DFT results

ordered Ba₀.₅Ca₀.₅Ni₂Ge [No. 187], (112̄0) face, 10.2 Å film
functional: DFT (r2SCAN)
work function: 3.22 eV

AgCd₂GaO₄ [No. 39]
functional: SevenNet-0 (machine-learned potential)
formation energy: -1.10 eV per atom